Formula & Symmetry & System & Method & Remark & Result \\
\hline
C diffusion along the Σ9 (114)[1-10] STGB in fcc Rh & - & - & RPBE & the same calculation in r2SCAN missed its lab check & energy of the substitutional C above the most stable state of C there 1.15 eV; energy of the interstitial C above the most stable state of C there 0.00 eV \\
Y,V-codoped polar orthorhombic HfO$_{2}$ (Pca2₁) with 6.25% Y and 6.25% V on the cation sites & - & σ = 0, Hf$_{28}$Y$_{2}$V$_{2}$O$_{64}$ SQS (one configuration), monodomain, direction 1 = longest axis, direction 3 = +P defined from the fluorite structure & DFT-HSE06 & not checked against measurements & elastic constant C44 72 GPa; elastic constant C55 47 GPa; elastic constant C66 86 GPa \\
amorphous indium-zinc oxide (1:1 In:Zn) & - & O atom (neighbours Zn at 1.88 Å (which has 4 O), In at 2.01 Å (4 O), In at 2.15 Å (6 O); 2.73 Å from the defect) at an O vacancy holding two H (charge 0; as two H on metals; the missing O was bonded to 3 In and 1 Zn; nearest metals Zn at 1.9 Å, In at 2.1 Å, In at 2.2 Å, In at 2.8 Å and In at 3.0 Å) & LAK ΔSCF on r²SCAN geometries & not checked against measurements; a learned potential made the glass & core-level O 1s binding-energy shift (relative to its element's mean in the defect-free film) -0.02 eV \\
Si & - & Au–In defect pair (AuSi–InSi), charge -1, spin 1/2, about Cs symmetry, nucleus: Au with 3 Si at 2.35 to 2.39 Å and 1 In at 2.74 Å, part of the defect, 2.38 Å from the atom with the most spin & PBEsol on HSE06 geometries & transition-metal guests' couplings missed their lab check; the orbital term is left out, and may be large & isotropic ¹⁹⁷Au hyperfine coupling a -12.5 MHz; axial ¹⁹⁷Au hyperfine coupling b (A∥ = a + 2b) 14.7 MHz \\
unsupported 8-cation-layer (101) slab cleaved from ferroelectric o-Hf$_{0.5}$Zr$_{0.5}$O$_{2}$ (Pca21) & - & c as the polar axis, Hf layers alternating with Zr layers, 37 Å² surface cell with 1 H$_{2}$O added to each side and 1 H⁺ removed from the positive side and placed on the negative side & HSE06 on r²SCAN+rVV10 geometries & not checked against measurements; the bare film is only metastable; sensitive to the arrangement of H & change in ionisation energy from the bare film (from the bulk band edge, mean of both faces) -0.23 eV \\
monoclinic HfO2 & P21/c & In on Hf's site next to Lu on Hf's site, net spin 1 μB at charge -1 and 0 μB at charge -2, in a metastable form at charge -1 & HISS & one charge is never the lowest (negative U); the pair isn't bound at some charges; from an extrapolated curve; such values missed their lab check & relaxation energy (charge -1, from the geometry of charge -2) 1.30 eV; Huang Rhys factor (charge -1, from the geometry of charge -2) 43 \\
β-Ga$_{2}$O$_{3}$ & C2/m & C–Li defect pair (CO–LiGa), charge +1, spin 1/2, on the Ga site with 6 O at a mean 2.00 Å and the O site with 4 Ga at a mean 2.01 Å, about Cs symmetry, nucleus: Ga with 5 O at 1.91 to 2.00 Å, 3.41 Å from the atom with the most spin, mean of 2 alike & r²SCAN on HSE06 geometries & this charge is never the stable one & quadrupole coupling eQVzz/h of ⁶⁹Ga 37.5 MHz; net spin on the atom (in its Voronoi cell) 0.004 electrons \\
beta-Si$_{3}$N$_{4}$ & P6$_{3}$/m & Mg–Si defect pair (MgSi–SiN), charge -1, C1 symmetry, local vibrational mode: the 3rd highest of 6, mostly of atoms other than the defect's Mg & DFT-r2SCAN & the structure may be metastable in r2SCAN; may lie within the host's longitudinal optical band & share of the mode's kinetic energy (on an N 1.92 Å from the defect's Mg, the higher in share of 2 such) 0.64; share of the mode's kinetic energy (on an N 1.92 Å from the defect's Mg, the lower in share of 2 such) 0.10 \\
hydroxylated (-111) surface of monoclinic ZrO$_{2}$ with 4.5 bridging OH groups per nm² & - & O atom (bonded to C and Al, and to Zr of the surface) of intact adsorbed AlMe2(OiPr), adsorbate coverage of 0.75 per nm² & r²SCAN on r²SCAN+rVV10 geometries & a bond of the surface opens & Bader charge of O (ground state) -1.35 e; Bader charge of O (with the core hole, counting its charge) -0.80 e; adsorbate's gain of Bader electrons with the core hole (which overstates the charge transfer) 0.17 \\
uncoated wurtzite-phase ZnO (10-10) & - & ordered monolayer of the carboxylic acid C12H24O2 (R-COOH → RCOO* + H*, R = undecyl, H* on a surface anion), molecular coverage 2.98 nm⁻², 1 per periodic cell & rev-vdW-DF2 & this kind of calculation missed its lab check & monolayer thickness (from the uncoated surface's top atom to the molecules', not counting H) 10.0 Å \\
AlN & - & Mg–vacancy defect pair (MgAl–VAl), charge 0, spin 1, about Cs symmetry, nucleus: Mg with 4 N at 2.01 to 2.06 Å, part of the defect, 3.11 Å from the atom with the most spin & DFT-HSE06 & the ground state is unsure; may be spin-contaminated; the isotropic part lacks core polarization & principal ²⁵Mg hyperfine value (smallest in size) -1.29 MHz; principal ²⁵Mg hyperfine value (middle in size) -1.88 MHz; principal ²⁵Mg hyperfine value (largest in size) -2.17 MHz \\
3C-SiC & - & H–H defect pair (H$_{\mathrm{i}}$–H$_{\mathrm{i}}$), 3C polytype, charge 0, Cs symmetry, local vibrational mode: the 3rd highest of 5, a bend or wag of H across its bond to Si & PBEsol at r²SCAN's lattice & - & harmonic wavenumber 1374 cm-1 \\
hafnon (HfSiO$_{4}$) & - & La–La defect pair (LaHf–LaHf), charge -1, spin 1/2, about C2h symmetry, nucleus: O with 1 Si at 1.61 Å and 2 La at 2.33 to 2.38 Å, with the most spin, mean of 2 alike & r²SCAN on HSE06 geometries & in a test radical the isotropic part was over 25% off the all-electron value & isotropic ¹⁷O hyperfine coupling a -25.8 MHz; axial ¹⁷O hyperfine coupling b (A∥ = a + 2b) -33.9 MHz \\
reaction Ir(CH2CHCHCH2)(Cp)* → Ir(cyclo[CCHCHCHCH])(CH2CHCHCH2)* + H* on Ir(111) precovered with 5.6 CO per nm² & - & surface cell area 1.61 nm² & RPBE//rev-vdW-DF2 & the barrier may be too low, as DFT didn't follow the whole path & energy of the transition state less that on the clean surface, both relative to the gas 0.21 eV \\
interstitial-type Cu defect near the boundary of non-crystalline HfO$_{2}$ on non-crystalline In$_{3}$GaZn$_{2}$O$_{8}$ & - & amorphous In$_{3}$GaZn$_{2}$O$_{8}$ side of interface 2, depth 0.5 Å, bound to 4 O and 1 Zn in the +3 charge state, 2 O and 1 Zn in the +1 state & DFT-r2SCAN & one site in one model; shallow levels aren't counted; includes a wider rearrangement of the stack & stable charge with the Fermi level at the VBM of amorphous In3GaZn2O8 3 e; stable charge with the Fermi level at the CBM of amorphous In3GaZn2O8 2 e \\
reaction Al(Me-amd)(CH3)2* → Al(Me-amd)(CH3)* + CH3* on Al-terminated NiAl(100) & - & Me-amd: N,N'-dimethylacetamidinate & optB88-vdW//rev-vdW-DF2 & the same calculation in rev-vdW-DF2 missed its lab check; close to its periodic image, so may depend on the cell's size & activation barrier from the adsorbed reactant 0.53 eV; energy of the transition state relative to the gas-phase reactant -2.64 eV \\